{"compound": "CsNdW2O8", "space_group": "C2/c", "method": "r²SCAN", "enthalpy of formation [eV atom⁻¹]": -2.7}